First-principles data

At the RPBE on r²SCAN+rVV10 geometries level, isolated Ca atom on free-standing monolayer h-BN with a tetravacancy (one N and its 3 neighbours removed) whose 6 rim sites are occupied by O (remark: the same calculation in r2SCAN+rVV10 missed its lab check) shows an E_b at the lowest-energy site, relative to the free atom (positive = bound) of 0.45 eV and a lowest-energy-site energy with respect to an adatom on the pristine monolayer of -0.55 eV.